Computed values

Sc3AlN (Pm-3m) (wavelength: 555, thickness: 200) was studied in DFT-PBEsol, where its contrast of the reflectance between polarisations at 555 nm equals 0 points.
Dy5ZrS8 (#71) (wavelength: 555, thickness: 200) was studied in DFT-PBEsol, where its contrast of the reflectance between polarisations at 555 nm equals 4 points.
Within DFT-PBEsol, K3Tl5Cu12Te16 (P4/mmm) (wavelength: 555, thickness: 200) is found to have a contrast of the reflectance between polarisations at 555 nm of 10 points.